Calculated properties

r2SCAN, against HSE06's band edges gives an O-site vacancy (V_O) in Y₃La₅O₁₂ (#1) a depth of the V_O donor level below the conduction band edge of 1.12 eV and a depth of the deepest CTL from the closest band edge of 2.34 eV.